First-principles data

InGaZnO4 (amorphous, low density, 5.53 g/cm³), O atom (bonded to 1 In, 1 Ga and 1 Zn; 2.54 Å from the defect) at an O vacancy (charge +2; the missing O was bonded to 2 In and 1 Ga; nearest metals In at 2.2 Å, Ga at 2.3 Å, In at 2.4 Å, In at 3.3 Å and Ga at 3.6 Å)
functional: r²SCAN
remark: not checked against measurements; a learned potential made the glass; without the cell's charged background, about 0.2 eV higher per unit of positive charge; with the core hole its sign may differ
ΔE_B(O 1s, initial state) with respect to the pristine-film O average: 0.34 eV
initial-state O 1s core-level binding energy shift relative to the same atom in the defect-free structure: 0.31 eV